First-principles data

When Fe5Ag3PtNi [Pmm2] is calculated with GAM (remark: doubtful: it includes the strain energy of another functional's geometry), the alloy formation enthalpy from the Pmmm parent compounds Fe5Pt4Ni and Fe5Ag4Ni is -1.756 meV atom⁻¹.